Simulation summary

With DFT-r2SCAN, we obtain for B bound to the Mo vacancy in hexagonal molybdenum monophosphide [P-6m2] (B adjacent to 3 P and 3 Mo) a vibrational energy ħω of B in the fixed host (lowest of three modes) of 39 meV, a vibrational energy ħω of B in the fixed host (middle of three modes) of 70 meV and a vibrational energy ħω of B in the fixed host (highest of three modes) of 82 meV.